Hf<sub>0.5</sub>Zr<sub>0.5</sub>O<sub>2</sub>:Ti (Pca2₁, Ti on 12.5% of cation sites), (111) layer under equibiaxial strain of +2%, one Hf<sub>14</sub>Zr<sub>14</sub>Ti<sub>4</sub>O<sub>64</sub> special quasi-random cell, domain-wall-free switching with interchange of spacer and polar sublayers by DFT (PBEsol) (remark: not checked against measurements) => switching barrier E<sub>b</sub> 34.5 meV per formula unit, energy of the switched state referenced to the as-built state, dopants staying on the same sites -2.3 meV per formula unit, half the switched polarization along c 41.8 μC cm⁻²
La,V-codoped polar orthorhombic ZrO<sub>2</sub> (Pca2₁) with 9.38% La and 9.38% V on the cation sites, zero stress, single Zr<sub>26</sub>La<sub>3</sub>V<sub>3</sub>O<sub>64</sub> SQS, lowest-energy unconstrained switching path found, 32 f.u. reversed by HSE06 on r2SCAN+rVV10 geometries (remark: not checked against measurements; the polar phase is strongly distorted) => switching barrier E<sub>b</sub> 27.4 meV per formula unit
In-doped wurtzite Zn<sub>0.67</sub>Mg<sub>0.33</sub>O with In on 12.5% of cation sites and charge-compensating vacancies on 6.25% of cation sites, zero stress, single Zn<sub>23</sub>Mg<sub>16</sub>In<sub>6</sub>O<sub>48</sub> SQS, lowest-energy unconstrained switching path found, 48 f.u. reversed by HSE06 on r2SCAN+rVV10 geometries (remark: not checked against measurements; the path passes a structure below both polar states) => switching barrier E<sub>b</sub> 8.3 meV per formula unit
Zn,Mo-codoped polar orthorhombic ZrO<sub>2</sub> (Pca2₁) with 3.12% Zn and 3.12% Mo on the cation sites, σ = 0, Zr<sub>30</sub>ZnMoO<sub>64</sub> SQS (one configuration), homogeneous P reversal through Pbcm, O anions traversing the metal planes by r2SCAN meta-GGA (remark: not checked against measurements) => switching barrier E<sub>b</sub> 136.5 meV per formula unit, energy of the switched state referenced to the as-built state, dopants staying on the same sites -1.4 meV per formula unit, half the switched polarization along c 71.1 μC cm⁻²
polar orthorhombic (Pca21) HfO2 with Al on 12.5% of the cation sites and compensating vacancies on 3.12% of the O sites, (001) film at 0% biaxial strain, one quasi-random Hf28Al4O62 cell, uniform polarization reversal with oxygen crossing the cation planes, through Pbcm by HSE06 on r2SCAN+rVV10 geometries (remark: not checked against measurements; a more distorted form of the stress-free polar phase is lower) => switching barrier E<sub>b</sub> 216.3 meV per formula unit
polar orthorhombic (Pca21) HfO<sub>2</sub> with In on 6.25% of the cation sites and compensating vacancies on 1.56% of the O sites, +2% biaxially strained (001) film, disorder represented by a single Hf<sub>30</sub>In<sub>2</sub>O<sub>63</sub> SQS, concerted polarization flip along the tetragonal pathway by DFT (PBEsol) (remark: not checked against measurements; the tetragonal structure is no minimum here, so the path may pass by others) => switching barrier E<sub>b</sub> 54.0 meV per formula unit, energy of the switched state referenced to the as-built state, dopants staying on the same sites 0.9 meV per formula unit, half the switched polarization along c 43.8 μC cm⁻²
anion-doped polar o-ZrO<sub>2</sub> with 3.12% of the anion sites occupied by N and 1.56% of the O sites vacant as charge compensation, (001) film at +2% biaxial strain, Zr32O61N2 cell, lowest unconstrained path found for polarization reversal in 32 formula units by DFT-LDA (remark: not checked against measurements; the path passes a structure below both polar states) => switching barrier E<sub>b</sub> 22.2 meV per formula unit
(Mg, Ta)-codoped w-GaN with Mg on 4.17% and Ta on 2.08% of cation sites, 0 GPa, one Ga<sub>45</sub>Mg<sub>2</sub>TaN<sub>48</sub> quasirandom supercell, spatially uniform +P to −P switching through P6_3/mmc by r2SCAN+rVV10 (remark: not checked against measurements) => switching barrier E<sub>b</sub> 432.3 meV per formula unit, energy of the switched state referenced to the as-built state, dopants staying on the same sites 0.4 meV per formula unit, half the switched polarization along c 132.5 μC cm⁻²
HfO<sub>2</sub>:Ce (Pca2₁, Ce on 12.5% of cation sites), 0% biaxially strained (001) film, disorder represented by a single Hf<sub>28</sub>Ce<sub>4</sub>O<sub>64</sub> SQS, concerted polarization flip along the tetragonal pathway by r2SCAN meta-GGA (remark: not checked against measurements) => switching barrier E<sub>b</sub> 63.1 meV per formula unit, energy of the switched state referenced to the as-built state, dopants staying on the same sites 3.6 meV per formula unit, half the switched polarization along c 46.7 μC cm⁻²
(Sr, Sn)-codoped w-AlN with Sr on 12.5% and Sn on 12.5% of cation sites, 0 GPa, one Al<sub>36</sub>Sr<sub>6</sub>Sn<sub>6</sub>N<sub>48</sub> quasirandom supercell, spatially uniform +P to −P switching through P6_3/mmc by r2SCAN meta-GGA (remark: not checked against measurements) => switching barrier E<sub>b</sub> 286.9 meV per formula unit, energy of the switched state referenced to the as-built state, dopants staying on the same sites -14.7 meV per formula unit, half the switched polarization along c 121.8 μC cm⁻²
wurtzite AlN with Ca on 16.7% of the cation sites and Ti on 16.7% of the cation sites, (0001) film at -2% biaxial strain, one quasi-random Al32Ca8Ti8N48 cell, lowest unconstrained path found for polarization reversal in 48 formula units by DFT (PBEsol) (remark: not checked against measurements) => switching barrier E<sub>b</sub> 61.5 meV per formula unit
(Be, Sn)-codoped w-AlN with Be on 25% and Sn on 25% of cation sites, zero stress, single Al<sub>24</sub>Be<sub>12</sub>Sn<sub>12</sub>N<sub>48</sub> SQS, lowest-energy unconstrained switching path found, 48 f.u. reversed by DFT (PBEsol) (remark: not checked against measurements) => switching barrier E<sub>b</sub> 72.2 meV per formula unit
yttrium- and gadolinium-doped Pca2_1 HfO<sub>2</sub> with the two dopants on 6.25% and 6.25% of the cation sites respectively and 3.12% of the O sites vacant for charge compensation, zero stress, single Hf<sub>28</sub>Y<sub>2</sub>Gd<sub>2</sub>O<sub>62</sub> SQS, lowest-energy unconstrained switching path found, 32 f.u. reversed by HSE06 on r2SCAN+rVV10 geometries (remark: not checked against measurements) => switching barrier E<sub>b</sub> 34.6 meV per formula unit
substoichiometric polar Pca2_1 Hf<sub>0.5</sub>Zr<sub>0.5</sub>O<sub>2</sub> with uncompensated oxygen vacancies occupying 1.56% of the O sublattice, (001) layer under equibiaxial strain of 0%, one Hf<sub>16</sub>Zr<sub>16</sub>O<sub>63</sub> special quasi-random cell, domain-wall-free switching with interchange of spacer and polar sublayers by HSE06 on r2SCAN+rVV10 geometries (remark: not checked against measurements) => switching barrier E<sub>b</sub> 60.4 meV per formula unit
polar orthorhombic (Pca21) Hf0.5Zr0.5O2 with Ga on 12.5% of the cation sites and compensating vacancies on 3.12% of the O sites, (111) film at +2% biaxial strain, one quasi-random Hf14Zr14Ga4O62 cell, uniform polarization reversal with oxygen crossing the cation planes, through Pbcm by r2SCAN+rVV10 (remark: not checked against measurements; the polar phase is strongly distorted; includes an atom's hop to another site) => switching barrier E<sub>b</sub> 139.4 meV per formula unit, energy of the switched state referenced to the as-built state, dopants staying on the same sites 3.1 meV per formula unit, half the switched polarization along c 81.9 μC cm⁻², spontaneous polarization in the film thickness direction 46.2 μC cm⁻²
wurtzite Zn0.67Mg0.33O with Sn on 4.17% of the cation sites and compensating vacancies on 4.17% of the cation sites, stress-free, one quasi-random Zn28Mg16Sn2O48 cell, uniform polarization reversal through the layered hexagonal structure by DFT (PBEsol) (remark: not checked against measurements) => switching barrier E<sub>b</sub> 22.9 meV per formula unit, energy of the switched state referenced to the as-built state, dopants staying on the same sites -3.6 meV per formula unit, half the switched polarization along c 69.7 μC cm⁻²